{"compound": "fully F-covered Si(111) (one terminal F per top Si)", "system": "Cl atom (in BCl2; bonded to B; one of 2 alike) of reacted BCl3 (split into BCl2F (with F from the slab, with no bond to the surface) and Cl (on Si)), surface concentration Γ = 0.87 nm⁻²", "method": "r2SCAN+rVV10", "remark": "an idealized termination; other products may be lower", "bond length d(Cl-B) [Å]": 1.74, "perpendicular height above the outermost heavy atom of the adsorbate-free substrate [Å]": 2.7}